First-principles data

[HSE] GaP grown pseudomorphically on Si(001), P atom (bonded to 1 Si at 2.30 Å and 3 Ga at 2.36 to 2.41 Å; 1.3 Å into the GaP from the interface) in a stack (remark: one small model of the interface): IAO-derived net atomic charge q(P) in the ground state = -0.11 e
[HSE] HfO2/SiO2 on (001) Si0.75Ge0.25 coherently strained to silicon, added P atom (bonded to 1 O at 1.63 Å and 2 Ge at 2.36 Å; 0.3 Å into the Si0.75Ge0.25 from the Si0.75Ge0.25/SiO2 interface at the channel's lower face) at a Si dangling bond (backed by two Ge and one O) with P in place of the Si (charge 0; 0.3 Å into the Si0.75Ge0.25 from the Si0.75Ge0.25/SiO2 interface at the channel's lower face) in a stack (remark: one small model of the interface; the alloy is an ordered stand-in): IAO-derived net atomic charge q(P) in the ground state = 0.41 e